reduced-density amorphous InGaZnO4 (ρ = 5.53 g cm⁻³), O atom (neighbours Ga at 2.12 Å (which has 5 O), In at 2.12 Å (6 O), In at 2.17 Å (5 O), In at 2.18 Å (4 O); 3.75 Å from the defect) at an O vacancy with one H 2.6 Å away (charge 0; as H on metal; the missing O was bonded to 4 In; the metals nearest to the vacant site are In at 2.1 Å, In at 2.2 Å, In at 2.6 Å, In at 2.7 Å and Ga at 3.6 Å) by DFT-r2SCAN (remark: a learned potential made the glass; this form is never the stable one in HSE06) -> s contribution to the local spin moment in the PAW sphere 0.004 electrons, on-site p spin magnetisation within the PAW radius 0.053 electrons